Computed values

Calculations on interstitially incorporated Ag in amorphous Mo2C (relaxed from the largest voids, mean over sites) with r2SCAN (remark: a learned potential made the glass) yield an Ag Bader charge at the local minimum of -0.46 e, a volume enclosed by the zero-flux surfaces around Ag at its equilibrium site of 16.3 Å³, a local moment on the Ag atom at its resting site of 0 μ_B and a dNN of Ag at its relaxed site of 2.38 angstrom.

With r2SCAN, we obtain for interstitially incorporated Ag in amorphous Ru50Ti50 (relaxed from the largest voids, mean over sites) (remark: a learned potential made the glass) a net atomic charge of Ag from Bader analysis, saddle point of the easiest hop of -0.71 e, a volume assigned to silver by Bader partitioning at the transition state of the lowest-activation-energy hop of 19.4 Å³, an Ag magnetic moment at the saddle point of the easiest hop of 0 μ_B and a NN distance of Ag (saddle point, lowest-barrier hop) of 2.52 angstrom.

Calculations on the Ag_Al defect in OsAl (Pm-3m) with r2SCAN yield an Ag Bader charge of -0.06 e, a μ(Ag) of 0 μ_B, a defect relaxation volume of 4.0 Å³, a shortest Ag-Os interatomic distance of 2.63 angstrom and a shortest Ag-Al interatomic distance of 3.00 angstrom.